amorphous indium zinc oxide with an atomic In:Zn ratio of 1:5, O atom (bonded to 2 In and 2 Zn; 2.95 Å from the defect) at an O vacancy (charge 0; the missing O was bonded to 4 Zn; nearest metals Zn at 1.6 Å, Zn at 1.7 Å, Zn at 1.8 Å, Zn at 2.5 Å and In at 3.0 Å)
functional: HSE06 on r²SCAN geometries
remark: such values missed their lab check; a learned potential made the glass; it may ionize in a larger cell; the sign means little, as η is near 1
quadrupole coupling C_Q of ¹⁷O: 2.80 MHz

3C-silicon carbide (space group F-43m), Fe on the Si site, 3C polytype, charge -1, spin 5/2, about Td symmetry, nucleus: Si with 4 C at 1.85 to 1.89 Å, 3.08 Å from the atom with the most spin, mean of 12 alike
functional: HSE
net spin on the atom (in its Voronoi cell): 0.020 electrons
net s spin on the atom (in its PAW sphere): 0.002 electrons
net p spin on the atom (in its PAW sphere): 0.004 electrons
net d spin on the atom (in its PAW sphere): 0.006 electrons

near-interfacial N-on-O defect (H added) in Al2O3 (amorphous) on In2O3(001) (bixbyite), depth into In2O3 (bixbyite) from interface 1: 2.5 Å
functional: r²SCAN
remark: one site in one model; the passivant doesn't stay bonded at the defect; its depth differs with its charge; this method missed its lab check
O-H bond length (charge state +5): 0.974 Å
harmonic O-H stretch wavenumber (charge state +5): 3560 cm-1
anharmonic O-H stretch wavenumber (charge state +5): 3348 cm-1
harmonic O-D stretch wavenumber (charge state +5): 2592 cm-1
anharmonic O-D stretch wavenumber (charge state +5): 2479 cm-1

Zn(C2H5)2 adsorbed on a Rh(111) slab already carrying 2.5 Me-amd per nm², 1.57 nm² cell, Me-amd: N,N'-dimethylacetamidinate
functional: rev-vdW-DF2
remark: it may split as it lands
shortest bond from adsorbate Zn to surface Rh: 2.57 Å
longest Zn-C bond length within the adsorbate: 2.05 Å
C-C bond length within the adsorbate: 1.53 Å

amorphous gallium zinc oxide with an atomic Ga:Zn ratio of 2:1, Ga atom (bonded to 4 O; 3.66 Å from the defect) at an O vacancy (charge 0; the missing O was bonded to 2 Ga and 2 Zn; nearest metals Zn at 2.1 Å, Ga at 2.2 Å, Ga at 2.2 Å, Zn at 2.3 Å and Ga at 3.5 Å)
functional: r²SCAN
remark: not checked against measurements; a learned potential made the glass; with the core hole its sign may differ
initial-state Ga 1s binding-energy shift (relative to its element's mean in the defect-free film): -0.06 eV
initial-state Ga 1s binding-energy shift (relative to the same atom without the defect): 0.09 eV

gas-phase dissociation W(CO)5(PMe3)⁺ → W(CO)4(PMe3) + CO⁺
functional: ωB97M-V//ωB97X-D3(BJ)
remark: not checked against measurements; far from the other functionals
dissociation energy at 0 K: 8.99 eV

substitutional W on an Ga site with added H near the amorphous SiO2/amorphous InGaZnO4 interface, z = 0.3 Å into amorphous InGaZnO4, with z = 0 at interface 1
functional: HSE
remark: one site in one model; shallow levels aren't counted; the passivant doesn't stay bonded at the defect; its depth differs with its charge
stable charge with the Fermi level at the VBM of amorphous InGaZnO4: 4 e
stable charge with the Fermi level at the CBM of amorphous InGaZnO4: 2 e

monoclinic hafnium oxide (space group P21/c), Ta on the Hf site neighboring Lu on the Hf site, charge -1, spin 1/2, about C1 symmetry, nucleus: O with 1 Hf at 2.00 Å, 1 Ta at 2.02 Å and 1 Lu at 2.25 Å, 2.02 Å from the atom with the most spin
functional: HSE
net p spin on the atom (in its PAW sphere): 0.004 electrons

Rh at the Σ3 (111)[1-10] symmetric tilt grain boundary in fcc Cu, substituting for Cu 2.1 Å from the boundary plane, one solute atom per 0.66 nm²
functional: r²SCAN
remark: this method missed its lab check
segregation energy from a substitutional site in bulk Cu (negative if bound): 0.04 eV

wurtzite aluminum nitride, N self-interstitial neighboring Ga on the Al site, most stable configuration of each charge state
functional: HSE
remark: not checked against measurements
change in formation energy at a hydrostatic volume change of -1.5% (charge +2, Fermi level at the valence band top): 288 meV
change in formation energy at a hydrostatic volume change of +1.5% (charge +2, Fermi level at the valence band top): -283 meV
change in formation energy at -2% biaxial strain in the (001) plane (charge +2, Fermi level at the valence band top): 101 meV
change in formation energy at +2% biaxial strain in the (001) plane (charge +2, Fermi level at the valence band top): -137 meV
change in formation energy at -1% strain under uniaxial stress along [100] in the most favourable orientation (charge +2, Fermi level at the valence band top): 2 meV
change in formation energy at +1% strain under uniaxial stress along [100] in the most favourable orientation (charge +2, Fermi level at the valence band top): -27 meV

zinc- and germanium-codoped wurtzite GaN, with 25% and 25% of cation sites occupied, respectively, no applied stress, one SQS realization with cell contents Ga24Zn12Ge12N48
functional: r²SCAN+rVV10
remark: not checked against measurements
longitudinal sound speed along c at open circuit: 7.92 km/s

amorphous In-Ga oxide (In:Ga = 1:1), H atom (of a hydroxyl; nearest O at 0.976 and 2.14 Å; its O has In at 2.18 Å (which has 4 O), In at 2.24 Å (6 O), Ga at 2.24 Å (5 O)) at interstitial H (charge -1; as a hydroxyl; nearest metals In at 2.4 Å, Ga at 2.6 Å, In at 2.8 Å, Ga at 3.1 Å and Ga at 3.3 Å)
functional: r²SCAN
remark: such values missed their lab check, which had only other elements; a learned potential made the glass; metals trap two of the electrons, and in HSE06 such forms are almost never as stable as charge +1
quadrupole coupling C_Q of ²H: 0.271 MHz
field-gradient asymmetry η: 0.05

MoF5 adsorbed on the Mo(110) surface precovered with 10.7 × 10^14 CO/cm², 1.12 nm² surface supercell
functional: rev-vdW-DF2
remark: this method missed its lab check on clean surfaces; an adsorbed state may be short-lived; it may split as it lands; it binds differently on the clean surface
change in adsorption energy from the clean surface (positive if weaker): 2.63 eV

wurtzite gallium nitride (space group P63mc), interstitial F atom neighboring Al on the Ga site, charge 0, spin 1/2, about Cs symmetry, nucleus: Ga with 4 N at 1.88 to 1.95 Å, 1.88 Å from the atom with the most spin
functional: HSE
remark: this charge is never the stable one; the isotropic part lacks core polarization
principal ⁶⁹Ga hyperfine value (smallest in size): -103 MHz
principal ⁶⁹Ga hyperfine value (middle in size): -108 MHz
principal ⁶⁹Ga hyperfine value (largest in size): -108 MHz

hexagonal ruthenium (space group P63/mmc), under (10-11)[-12-10] shear, all other stress components relaxed
functional: RPBE
remark: the same calculation in r2SCAN missed its lab check; in r2SCAN an instability sets in before the peak
ideal shear strength (first peak of the true stress): 23.4 GPa

β-Si3N4(0001) surface with 6.0 NH2/nm² and 6.0 NH/nm², reaction Fe(CO)5 → Fe(CO)4* + CO (neutral ligand's displacement), surface cell area 1.50 nm²
functional: RPBE//r²SCAN+rVV10
remark: not checked against measurements
adsorption energy before reaction (negative if bound): 0.24 eV
reaction energy (from the separated reactants to the separated products): 1.28 eV
reaction energy (from the separated reactants to the separated products, at the best site found): 1.19 eV
reaction energy (from the separated reactants to the adsorbed products, before desorption): 1.63 eV
desorption energy of the gaseous product: -0.36 eV